Calculated properties

| crystal | space group | system | method | remark | ΔE$_{sub}$ [eV] |
|---|---|---|---|---|---|
| Cu3Sn | I4/mmm | Au substituting for Cu (site 2 of 2), 1 in 24 | DFT (r2SCAN) | - | 0.03 |
| hexagonal Ta$_{2}$MoN$_{3}$ (tantalum molybdenum nitride) | P$\bar{6}$m2, no. 187 | P on the N site (next to 6 Ta), 1 out of 12 | PET-OMAD-S (machine-learned potential) | - | 3.13 |
| S$_{5}$SeSn$_{3}$ | - | P on the S site (site 2 of 2) in a sheet, 1 out of 20 | DFT (r2SCAN) | - | 2.60 |
| zinc blende AsGa | - | Ta on the Ga site, 1 out of 16 | DFT (r2SCAN) | - | 2.28 |
| GeSnTe$_{3}$ | - | In on the Ge site in a sheet, 1 out of 6 | SevenNet-l3i5 (machine-learned potential) | - | -0.08 |
| monoclinic Sr$_{2}$Ti$_{3}$O$_{8}$ (strontium titanium oxide) | C2/m, no. 12 | Sc on the Ti site (site 2 of 2), 1 out of 6 | r²SCAN-L | doubtful: it includes the strain energy of another functional's geometry | 1.64 |
| monoclinic Sc-Ga compound Sc$_{5}$Ga$_{3}$ | C2/m, no. 12 | Lu on the Sc site (site 3 of 4), 1 out of 20 | DFT-PBEsol | - | 0.07 |
| Ga2Se2Te | I41md | Bi substituting for Ga, 1 in 16 | SOGGA | doubtful: it includes the strain energy of another functional's geometry | 1.45 |
| orthorhombic La$_{2}$Pt$_{4}$AlSi$_{3}$ (lanthanum platinum aluminum silicide) | C222, no. 21 | Pb on the Si site (4-fold site), 1 out of 9 | hybrid DFT (HSE06) | - | 1.37 |
| CoSe | - | As substituting for Se in a sheet, 1 in 18 | DFT (LDA) | doubtful: it includes the strain energy of another functional's geometry | 0.52 |
| rhombohedral Cd$_{3}$Zn$_{4}$Se$_{7}$ (cadmium zinc selenide) | R3, no. 146 | Hg on the Cd site, 1 out of 6 | r²SCAN+D4 | doubtful: it includes the strain energy of another functional's geometry | 1.02 |
| hexagonal Hf$_{3}$Ta$_{2}$Ge$_{3}$ (hafnium tantalum germanide) | P6$_{3}$/mcm, no. 193 | Pb on the Ge site, 1 out of 12 | PET-MAD-S 1.6 (machine-learned potential) | - | 2.19 |
| NaPt3O4 | Pm-3n | Sn substituting for Pt, 1 in 12 | DFT (r2SCAN) | - | -1.88 |
| monoclinic Hg$_{4}$Zn$_{3}$Te$_{7}$ (mercury zinc telluride) | Cm, no. 8 | In on the Hg site (site 4 of 4), 1 out of 12 | hybrid DFT (HSE06) | doubtful | 0.49 |
| tetragonal Sc-Ru-Sn compound ScRu$_{4}$Sn$_{3}$ | I4/mmm, no. 139 | Al on the Sn site (site 2 of 2), 1 out of 12 | hybrid DFT (HSE06) | - | -0.99 |
| monoclinic As$_{2}$GaIn$_{2}$P | Pm, no. 6 | Sn on the As site (site 4 of 4), 1 out of 8 | DFT (r2SCAN) | - | 1.70 |
| tetragonal Sc-In-Al compound Sc$_{3}$In$_{2}$Al | P4/mmm, no. 123 | Ge on the In site, 1 out of 8 | SevenNet-l3i5 (machine-learned potential) | - | -0.39 |
| orthorhombic Ca-Ag-In compound CaAg$_{2}$In$_{2}$ | Fmmm, no. 69 | Mg on the In site (5-fold site), 1 out of 12 | PET-MAD-S 1.6 (machine-learned potential) | - | 0.39 |
| ilmenite-type LiNbO$_{3}$ | - | Er on the Nb site, 1 out of 8 | SevenNet-l3i5+D3(BJ) (machine-learned potential) | doubtful: the cells may differ in a second way, such as a distortion that only some of them made, so their differences needn't come from the stated change | 2.60 |
| monoclinic CN$_{7}$Nb$_{3}$Ti$_{5}$ | Cm, no. 8 | Mo on the Nb site (site 2 of 2), 1 out of 6 | r²SCAN+SOC | doubtful: it includes the strain energy of another functional's geometry | 1.54 |
| LaAu2ZnAl2 | C2/m | Cd substituting for Au, 1 in 8 | DFT (r2SCAN) | - | 1.39 |
| cubic V-Zn compound VZn$_{7}$ | Fm$\bar{3}$m, no. 225 | Hf on the vanadium site, 1 out of 4 | r²SCAN+rVV10 | - | -0.07 |
| tetragonal Cl$_{2}$Cu$_{2}$O$_{5}$Te$_{2}$ | P$\bar{4}$, no. 81 | S on the Cl site, 1 out of 8 | r²SCAN+D4 | not the ground state; doubtful: it includes the strain energy of another functional's geometry | 2.43 |
| trigonal Pt-Au-Ga compound PtAuGa$_{2}$ | P$\bar{3}$m1, no. 164 | Cu on the Au site, 1 out of 9 | r²SCAN+SOC | doubtful: it includes the strain energy of another functional's geometry | 0.53 |
| tetragonal BN$_{4}$Zr$_{5}$ | I4/m, no. 87 | Ta on the Zr site (next to 1 B and 5 N), 1 out of 15 | GAM | - | 1.41 |
| cubic Mg-In compound MgIn$_{7}$ | Fm$\bar{3}$m, no. 225 | Ca on the Mg site, 1 out of 4 | AM05 | doubtful: it includes the strain energy of another functional's geometry | -1.13 |
| CdSe | Fm-3m | Ni substituting for Cd, 1 in 16 | MACE-MPA-0 (machine-learned potential) | doubtful | 1.18 |
| rhombohedral Ti$_{2}$RhN (titanium rhodium nitride) | R$\bar{3}$m, no. 166 | C on the N site, 1 out of 7 | DFT (r2SCAN) | - | 1.70 |
| 1T-NbSe$_{2}$ | P$\bar{3}$m1, no. 164 | Y on the Nb site, 1 out of 9 | DFT (r2SCAN) | doubtful: it includes the strain energy of another functional's geometry | -1.65 |
| Ti3S4Se2 | P3m1 | P substituting for Se (site 2 of 2), 1 in 8 | rVV10 | - | 1.51 |
| orthorhombic O$_{3}$SiZn | Ibam, no. 72 | Ga on the Si site, 1 out of 8 | hybrid DFT (HSE06) | - | 5.99 |
| chalcopyrite P$_{2}$SnZn | - | Ti on the Zn site, 1 out of 8 | MS2 | doubtful: it includes the strain energy of another functional's geometry | 0.17 |